Calculated properties

* GaHRbSb(11-20) (space group P3m1, #156), 4.4 Å thick: r2SCAN+D4 E_vac − E_CBM 2.51 eV
* MgCN2 (space group P63/mmc), (11-20) surface, 6.5 Å film: DFT (PBEsol) E_vac − E_CBM 2.24 eV
* KScSeTe(11-20) (space group R3m, #160), 8.2 Å thick: HSE06 hybrid DFT E_vac − E_CBM 2.54 eV
* Ba₅Sb₄(001) (space group Cmce, #64), 18.0 Å thick: r2SCAN meta-GGA E_vac − E_CBM 1.74 eV